DFT results

At the B3LYP-D4/C-PCM level, the aqueous cleavage of the Si-O bond of SiF3-OSO2OH (a cluster model of SiO2 in sulfuric acid) by acid hydrolysis with H3O⁺ (plus 3 explicit H2O, etchant conc. 1 M, proceeding associatively) (remark: this method missed its lab check; a lower path may exist; probably too high, as the hydronium must stay beside the bond) shows a free-energy increase ΔG at 25 °C between the two states identified by ωB97M-V as setting the barrier of 12.9 kJ/mol.

At the B3LYP-D4/C-PCM level, water attack on B(OH)2–OSi(OH)3 with B–O bond rupture in the aqueous phase (molecular model of borosilicate glass) (neat H₂O, associative path, 3 added explicit H₂O) (remark: this method missed its lab check) shows a free-energy increase ΔG at 25 °C between the two states identified by ωB97M-V as setting the barrier of 45.2 kJ/mol.